First-principles data

Bi2O2Te (bismuth oxytelluride) (I4/mmm, no. 139), (101) face, 11.4 Å slab by GGA-PBEsol -> electron affinity 3.38 eV
ZnTe (F-43m), (110) surface, 13.1 Å film by GGA-PBE -> electron affinity 3.64 eV; vs measured: ZnTe (F-43m): electron affinity = 3.5 eV (300 K)
MgRuN2 (magnesium ruthenium nitride) (R3m, no. 160), (11-20) face, 9.8 Å slab by BLYP -> electron affinity 3.53 eV
Al2NP (R3m, no. 160), (11-20) face, 10.3 Å slab by HSE06+D3(BJ) -> electron affinity 3.75 eV